hydroxylated α-Al$_2$O$_3$(0001) slab carrying 15.3 bridging OH groups per square nanometre, reaction O-H* + TaF5 → O-TaF4* + HF (first ligand exchange), cell area 1.37 nm² / r2SCAN+rVV10 (remark: not checked against measurements; includes a rearrangement of the surface) / E(pre-reaction complex) − E(surface) − E(gas-phase reactant) -2.03 eV